DFT results

compound  symmetry  functional  remark  result
Ni2CuAl  Cmmm  r2SCAN  -  nearest-neighbour bond length d(Ni–Al) 2.47 Å; nearest-neighbour bond length d(Ni–Cu) 2.47 Å
Hf2AsN  P63/mmc  r2SCAN  -  average Bader charge of Hf 1.77 e; average Bader charge of As -1.54 e; average Bader charge of N -2.01 e
AgZn2PuO6  P1  r²SCAN+U  -  average Bader charge of Ag 1.00 e; average Bader charge of Zn 1.35 e; average Bader charge of Pu 2.69 e; average Bader charge of O -1.07 e
C8H8HoNO9  P-1  r²SCAN+rVV10  -  formation energy per atom -1.1 eV per atom
GeH2SI2  Cmc21  r²SCAN+rVV10  -  E(VB) − E(VB−1) 0.00 eV
SrPtTe  P63/mmc  r²SCAN+rVV10  -  Sr 4d projected DOS at the Fermi level (states/eV per Sr atom) 0.033; Pt 5d projected DOS at the Fermi level (states/eV per Pt atom) 0.025; Te 5s projected DOS at the Fermi level (states/eV per Te atom) 0.006; Te 5p projected DOS at the Fermi level (states/eV per Te atom) 0.030
Ti3Cu2Al4  C2/m  r2SCAN  -  incompressibility 129 GPa
LiCaBiCl6  P-31c  r²SCAN+rVV10  -  η_Q(Bi) 0.00; absolute value of the nuclear quadrupole coupling constant of bismuth 40.6 MHz; highest nuclear quadrupole resonance frequency of bismuth 6.77 MHz; EFG V_zz (Cl) 9.19 ×10²¹ V/m²; η_Q(Cl) 0.78; absolute value of the nuclear quadrupole coupling constant of chlorine 18.1 MHz
Ti6Rh7Al16  Fm-3m  r2SCAN  -  Drude plasma energy ħΩ_p 2.53 eV; Fermi-surface rms average of v_F 2.60 ×10⁵ m/s; bulk resistivity × electron mean free path 22.4 ×10⁻¹⁶ Ω m²; charge-current spin polarization P_j -2 %
BaCaN  R3m  r²SCAN+rVV10  -  second-order elastic constant C11 74.6 GPa; second-order elastic constant C12 24.5 GPa; second-order elastic constant C13 5.7 GPa; second-order elastic constant C33 49.8 GPa; second-order elastic constant C44 2.2 GPa; second-order elastic constant C14 -1.0 GPa
Cs2DyTmSe4  P2/m  r²SCAN+rVV10  -  m_e* 0.45 m_e
Rb2PtCl4F2  I4/mmm  r²SCAN+rVV10  -  E(VB) − E(VB−1) 0.00 eV
La6Mg23C  Fm-3m  r2SCAN  metallic, and in good metals electrons carry most of the heat  electronic contribution to the thermal conductivity at room temperature (Wiedemann–Franz law) 4.4 W/(m·K); K/G 1.70; longitudinal sound velocity v_L 4.89 km s⁻¹; transverse wave speed c_T 2.81 km s⁻¹; average sound velocity 3.12 km s⁻¹; Θ_D 315 K; minimum lattice thermal conductivity κ_min 0.67 W/(m·K)
CsRb2PuCl5  Immm  r²SCAN+U  -  occupation n_5p per Cs atom 6.0; occupied Cs 5p band center relative to the valence band maximum -11.58 eV; occupation n_4p per Rb atom 6.0; occupied Rb 4p band center relative to the valence band maximum -13.67 eV; occupation n_6d per Pu atom 1.1; occupied Pu 6d band center relative to the valence band maximum -6.32 eV
Cs2YbBr4  I4/mmm  r²SCAN+rVV10  -  computed E_gap 0.7 eV
TmFe4Ge2  P42/mnm  r2SCAN  -  bulk resistivity times mean free path along the axis where the product is largest 20.7 ×10⁻¹⁶ Ω m²; charge-current spin polarization P_j 44 %
Ba2Pd5Si4  Fmmm  r2SCAN  -  electronic DOS at the Fermi energy 0.42 per eV per atom
CaY2Au2  P4/mbm  r2SCAN  -  EFG V_zz (Ca) 3.88 ×10²¹ V/m²; η_Q(Ca) 0.00; absolute value of the nuclear quadrupole coupling constant of calcium 3.83 MHz; highest nuclear quadrupole resonance frequency of calcium 0.820 MHz; EFG V_zz (Y) 5.09 ×10²¹ V/m²; η_Q(Y) 0.26
Tl2FeP2O6  C2/m  r²SCAN+U  -  m_e* 3.30 m_e
Ra2CaTe3  P-3m1  r²SCAN+rVV10  -  in-plane (ab) electron effective mass 0.40 m_e; electron effective mass m_e* along the c direction 0.38 m_e
KAg2RhF6  R-3  r2SCAN  -  in-plane (ab) electron effective mass 0.60 m_e; electron effective mass m_e* along the c direction 0.63 m_e
K3InNp2O9  P-3m1  HSE06  -  computed smallest direct band-gap energy E_g,dir 3.51 eV
YNi9Cu2  P4/mbm  r2SCAN  -  formation energy per atom -0.1 eV per atom
Y2Pt2Ga3  C2/m  r2SCAN  -  bulk resistivity times mean free path along the axis where the product is largest 25.4 ×10⁻¹⁶ Ω m²